First-principles data

1. orthorhombic ordered AgTa0.5Nb0.5O3 in No. 18: r2SCAN shifted to the HSE06 gap refractive index along the a axis at 589 nm 2.39, refractive index for 589 nm light polarised parallel to the b-axis 2.45, refractive index n in the crystallographic c direction at λ = 589 nm 2.44
2. rhombohedral Zr5P2Se4 in No. 166: r2SCAN+rVV10 average Bader volume per Zr atom 14.1 Å^3, average Bader volume per P atom 23.0 Å^3, average Bader volume per Se atom 28.1 Å^3